[r²SCAN] monoclinic ZrO2 (P21/c), N on O's site, on the O site with 3 Zr neighbours at a mean 2.09 Å, net spin 1 μB at charge 0 and 0 μB at charge -1, in a metastable form at charge -1 (remark: one charge is never the lowest (negative U); this method missed its lab check): trap level Et − Ev (-1/0) = 1.33 eV, trap depth Ec − Et (-1/0) = 2.82 eV
[HSE] β-Ga₂O₃, Vac(Ga)–N(O), on the Ga site with 4 O neighbours at a mean 1.84 Å and the O site with 3 Ga neighbours at a mean 1.87 Å, net spin 2 μB at charge 0 and 1 μB at charge -1 (remark: one charge is never the lowest (negative U)): trap level Et − Ev (-1/0) = 2.92 eV, trap depth Ec − Et (-1/0) = 1.29 eV
[r²SCAN] Si-I, In(Si)–Al(Si), net spin 0 μB at charge 0 and 1 μB at charge -1 (remark: this method missed its lab check): trap level Et − Ev (-1/0) = 0.39 eV, trap depth Ec − Et (-1/0) = 0.38 eV
[HISS] ordered Hf₀.₅Zr₀.₅O₂ (Pc, No. 7), Hᵢ–Y(Zr), net spin 1 μB at charge -1 and 0 μB at charge -2, in a metastable form at charge -1 (remark: one charge is never the lowest (negative U); this method missed its lab check): trap level Et − Ev (-2/-1) = 2.97 eV, trap depth Ec − Et (-2/-1) = 3.52 eV
[HSEsol] MgO (Fm-3m), Li on Mg's site next to Li on Mg's site, in its lowest form at each charge (remark: not checked against measurements): trap level Et − Ev (-1/0) = 0.54 eV, pressure derivative of the (0/-1) level position above the valence-band maximum = -2 meV/GPa, pressure coefficient of EC − ε(0/-1) = 66 meV/GPa
[r²SCAN+rVV10] F on Se's site in free-standing monolayer WSe2 (2H) under 2% biaxial tension (remark: such values missed their lab check): trap level Et − Ev (0/+1) = 0.67 eV, trap depth Ec − Et (0/+1) = 0.79 eV, (+1/0) charge transition level relative to the vacuum level = -4.77 eV
[HSE] α-Al₂O₃, Hᵢ–C(O), net spin 1 μB at charge +2 and 0 μB at charge +1, in a metastable form at charge +2 (remark: one charge is never the lowest (negative U)): trap level Et − Ev (+1/+2) = 1.89 eV, trap depth Ec − Et (+1/+2) = 6.22 eV
[G₀W₀@r²SCAN + r²SCAN relaxation energies] YAG (Y₃Al₅O₁₂), point defect Br(O) (remark: the host's gap may be too narrow; the carriers probably lie mostly on the host's atoms; not converged with the cell's size; not checked against measurements): trap level Et − Ev (+1/+2) = 0.79 eV